Simulation summary

crystal & space group & system & functional & remark & result \\
\hline
monoclinic hafnium dioxide & - & substitutional Si impurity at the Hf site (Si_Hf), charge -2 & r2SCAN & - & on-site force constant of Si along the softest direction 13.6 eV/Å²; intermediate principal on-site spring constant k_mid of silicon 17.5 eV/Å²; Si self-force constant along the stiffest principal axis 20.2 eV/Å² \\
α-aluminium oxide & - & substitutional Si impurity at the Al site (Si_Al), charge -1 & HSE06 & - & on-site force constant of Si along the softest direction 9.4 eV/Å²; intermediate principal on-site spring constant k_mid of silicon 13.9 eV/Å²; Si self-force constant along the stiffest principal axis 15.8 eV/Å² \\
diamond-cubic Ge & Fd-3m & interstitial Si, neutral & r2SCAN & - & on-site force constant of Si along the softest direction 4.0 eV/Å²; intermediate principal on-site spring constant k_mid of silicon 7.5 eV/Å²; Si self-force constant along the stiffest principal axis 12.5 eV/Å² \\
β-Ga2O3 & C2/m & Si on Ga's site, tetrahedral Ga site, charge +1 & PBEsol & - & on-site force constant of Si along the softest direction 34.7 eV/Å²; intermediate principal on-site spring constant k_mid of silicon 40.1 eV/Å²; Si self-force constant along the stiffest principal axis 41.4 eV/Å² \\
β-trisilicon tetranitride & - & - & PBEsol & - & on-site force constant of Si along the softest direction 31.8 eV/Å²; intermediate principal on-site spring constant k_mid of silicon 35.1 eV/Å²; Si self-force constant along the stiffest principal axis 37.2 eV/Å² \\
zincblende indium(III) arsenide & F-43m & substitutional Si impurity at the In site (Si_In), charge +1 & HSE06 & - & isotropic on-site force constant of Si 11.0 eV/Å² \\
cubic aluminium arsenide & - & substitutional Si impurity at the Al site (Si_Al), charge +1 & PBEsol & - & isotropic on-site force constant of Si 11.8 eV/Å² \\
wurtzite aluminium nitride & - & substitutional Si impurity at the Al site (Si_Al), charge +1 & PBEsol & - & on-site force constant of Si along the softest direction 28.8 eV/Å²; intermediate principal on-site spring constant k_mid of silicon 30.6 eV/Å²; Si self-force constant along the stiffest principal axis 30.6 eV/Å² \\
3C-carborundum & - & - & HSE06 & - & isotropic on-site force constant of Si 27.0 eV/Å² \\
c-boron monophosphide & - & Si interstitial (Si_i), charge +2 & PBEsol & from a small supercell, whose images affect the defect strongly; the force constants are rough & isotropic on-site force constant of Si 16.3 eV/Å² \\
cubic boron monoarsenide & F-43m & substitutional Si impurity at the As site (Si_As), charge -1 & r2SCAN & - & isotropic on-site force constant of Si 20.0 eV/Å² \\
rutile germanium oxide & - & substitutional Si impurity at the Ge site (Si_Ge), neutral & r2SCAN & - & on-site force constant of Si along the softest direction 17.7 eV/Å²; intermediate principal on-site spring constant k_mid of silicon 24.5 eV/Å²; Si self-force constant along the stiffest principal axis 33.4 eV/Å² \\
c-boron nitride & - & substitutional Si impurity at the B site (Si_B), charge +1 & PBEsol & - & isotropic on-site force constant of Si 46.7 eV/Å² \\
ZB indium(III) phosphide & - & Si interstitial (Si_i), charge +2 & PBEsol & - & isotropic on-site force constant of Si 6.8 eV/Å² \\